DFT results

crystal  symmetry  method  result
Mg2Cr3VS8  R-3m  r2SCAN meta-GGA  elastic constant (C11) 141 GPa; elastic constant (C12) 65.8 GPa; elastic constant (C13) 56.4 GPa; elastic constant (C33) 149 GPa; elastic constant (C44) 16.1 GPa; elastic constant (C14) 6.8 GPa
PbTiO3  P21/m  r²SCAN+rVV10  elastic constant (C44) 18.6 GPa; elastic constant (C55) 7.5 GPa; elastic constant (C66) 64.1 GPa; elastic constant (C15) 9.1 GPa; elastic constant (C25) -0.1 GPa; elastic constant (C35) 3.8 GPa
Ta5Nb2  I4/mmm  r2SCAN meta-GGA  elastic constant (C11) 268 GPa; elastic constant (C12) 157 GPa; elastic constant (C13) 158 GPa; elastic constant (C33) 272 GPa; elastic constant (C44) 42.6 GPa; elastic constant (C66) 56.7 GPa
VSb4O12  P1  r²SCAN+U  elastic constant (C45) 0.3 GPa; elastic constant (C46) 1.7 GPa; elastic constant (C56) 2.0 GPa
Li2RhAl  F-43m  r2SCAN meta-GGA  elastic constant (C11) 118 GPa; elastic constant (C12) 71.3 GPa; elastic constant (C44) 57.7 GPa
CoPdO3  R-3  r²SCAN+U  elastic constant (C11) 311 GPa; elastic constant (C12) 150 GPa; elastic constant (C13) 142 GPa; elastic constant (C33) 238 GPa; elastic constant (C44) 66.8 GPa; elastic constant (C14) 2.8 GPa
TlLu(CO3)2  C2/c  r2SCAN meta-GGA  elastic constant (C46) 5.5 GPa
RhUS3  Pnma  r2SCAN meta-GGA  elastic constant (C44) 38.9 GPa; elastic constant (C55) 37.0 GPa; elastic constant (C66) 58.2 GPa
Mn2Co3Si  Cmmm  r2SCAN meta-GGA  elastic constant (C11) 395 GPa; elastic constant (C12) 89.1 GPa; elastic constant (C13) 156 GPa; elastic constant (C22) 393 GPa; elastic constant (C23) 150 GPa; elastic constant (C33) 315 GPa
Pd6In2Te  P-62m  r2SCAN meta-GGA  elastic constant (C11) 189 GPa; elastic constant (C12) 132 GPa; elastic constant (C13) 118 GPa; elastic constant (C33) 118 GPa; elastic constant (C44) 47.0 GPa
LaPt2Cu3  Cmmm  r2SCAN meta-GGA  elastic constant (C11) 256 GPa; elastic constant (C12) 101 GPa; elastic constant (C13) 101 GPa; elastic constant (C22) 233 GPa; elastic constant (C23) 97.9 GPa; elastic constant (C33) 263 GPa
YIrC  P42/mmc  r2SCAN meta-GGA  elastic constant (C11) 484 GPa; elastic constant (C12) 80.1 GPa; elastic constant (C13) 90.1 GPa; elastic constant (C33) 126 GPa; elastic constant (C44) 42.6 GPa; elastic constant (C66) 32.9 GPa
TiNiRh2  P4/mmm  r2SCAN meta-GGA  elastic constant (C11) 347 GPa; elastic constant (C12) 165 GPa; elastic constant (C13) 181 GPa; elastic constant (C33) 323 GPa; elastic constant (C44) 151 GPa; elastic constant (C66) 162 GPa
Cs6Fe2O5  C2/m  r²SCAN+U+rVV10  elastic constant (C46) 7.4 GPa
Pd2Pt3Cu3  C2/m  r2SCAN meta-GGA  elastic constant (C46) 1.4 GPa
CaZnFe(AsO4)2(O2)  P-1  r²SCAN+U  elastic constant (C44) 45.0 GPa; elastic constant (C55) 42.2 GPa; elastic constant (C66) 41.6 GPa; elastic constant (C14) -14.1 GPa; elastic constant (C15) -14.5 GPa; elastic constant (C16) 7.4 GPa
SrPt4In6  I-42m  r2SCAN meta-GGA  elastic constant (C11) 175 GPa; elastic constant (C12) 54.0 GPa; elastic constant (C13) 68.6 GPa; elastic constant (C33) 183 GPa; elastic constant (C44) 46.7 GPa; elastic constant (C66) 34.2 GPa
CaY2Au3In3  Amm2  r2SCAN meta-GGA  elastic constant (C11) 94.4 GPa; elastic constant (C12) 69.3 GPa; elastic constant (C13) 66.6 GPa; elastic constant (C22) 139 GPa; elastic constant (C23) 53.1 GPa; elastic constant (C33) 138 GPa
C10H7N5O2  Cc  r²SCAN+rVV10  elastic constant (C44) 13.3 GPa; elastic constant (C55) 6.5 GPa; elastic constant (C66) 6.2 GPa; elastic constant (C15) 0.7 GPa; elastic constant (C25) 4.6 GPa; elastic constant (C35) 4.6 GPa
3R-MoSeS  R3m  r²SCAN+rVV10  elastic constant (C11) 208 GPa; elastic constant (C12) 53.3 GPa; elastic constant (C13) 14.0 GPa; elastic constant (C33) 46.1 GPa; elastic constant (C44) 15.5 GPa; elastic constant (C14) 3.8 GPa
BaPt2Zn3  Cmcm  r2SCAN meta-GGA  elastic constant (C44) 50.6 GPa; elastic constant (C55) 28.2 GPa; elastic constant (C66) 17.0 GPa
La10Se19  P42/n  r²SCAN+rVV10  elastic constant (C11) 128 GPa; elastic constant (C12) 38.7 GPa; elastic constant (C13) 41.4 GPa; elastic constant (C33) 127 GPa; elastic constant (C44) 33.7 GPa; elastic constant (C66) 40.1 GPa
Sc6CuSn2  P-62m  r2SCAN meta-GGA  elastic constant (C11) 136 GPa; elastic constant (C12) 35.4 GPa; elastic constant (C13) 66.0 GPa; elastic constant (C33) 72.7 GPa; elastic constant (C44) 54.4 GPa
BaCdAs2O7  P-1  r2SCAN meta-GGA  elastic constant (C24) 7.0 GPa; elastic constant (C25) 0.5 GPa; elastic constant (C26) -4.0 GPa; elastic constant (C34) 6.8 GPa; elastic constant (C35) -7.8 GPa; elastic constant (C36) -2.2 GPa
Nb3WMo  C2/m  r2SCAN meta-GGA  elastic constant (C44) 75.6 GPa; elastic constant (C55) 90.8 GPa; elastic constant (C66) 84.5 GPa; elastic constant (C15) 10.9 GPa; elastic constant (C25) -28.0 GPa; elastic constant (C35) 13.3 GPa
NbVO4  Cmm2  r²SCAN+U  elastic constant (C44) 87.0 GPa; elastic constant (C55) 91.5 GPa; elastic constant (C66) 42.2 GPa
MoNi6Au  P4/mmm  r2SCAN meta-GGA  elastic constant (C11) 306 GPa; elastic constant (C12) 181 GPa; elastic constant (C13) 179 GPa; elastic constant (C33) 305 GPa; elastic constant (C44) 117 GPa; elastic constant (C66) 130 GPa
Mg5AuGa4  P4/mmm  r2SCAN meta-GGA  elastic constant (C11) 64.9 GPa; elastic constant (C12) 61.6 GPa; elastic constant (C13) 53.5 GPa; elastic constant (C33) 67.7 GPa; elastic constant (C44) 31.3 GPa; elastic constant (C66) 30.8 GPa
BaGa2SnS6  C2/c  r²SCAN+rVV10  elastic constant (C46) 10.4 GPa
Zr5Ti7O24  Pc  r2SCAN meta-GGA  elastic constant (C11) 187 GPa; elastic constant (C12) 123 GPa; elastic constant (C13) 91.6 GPa; elastic constant (C22) 393 GPa; elastic constant (C23) 174 GPa; elastic constant (C33) 382 GPa
Fe4Al3  I4/mmm  r2SCAN meta-GGA  elastic constant (C11) 188 GPa; elastic constant (C12) 134 GPa; elastic constant (C13) 101 GPa; elastic constant (C33) 228 GPa; elastic constant (C44) 118 GPa; elastic constant (C66) 112 GPa
Nd3NS3  Pnma  r2SCAN meta-GGA  elastic constant (C44) 42.6 GPa; elastic constant (C55) 34.4 GPa; elastic constant (C66) 27.3 GPa